DFT results

Crystal	Symmetry	System	Method	Remark	Isotropic ¹¹B hyperfine coupling a [MHz]	Axial ¹¹B hyperfine coupling b (A∥ = a + 2b) [MHz]
boron nitride	F-43m	Zn incorporated on the B sublattice, charge 0, spin 1/2, about C3v symmetry, nucleus: B with 4 N at 1.50 to 1.58 Å, 3.19 Å from the atom with the most spin, mean of 6 alike	r2SCAN on HSE06 geometries	in a test radical the isotropic part was over 25% off the all-electron value	-2.51	0.34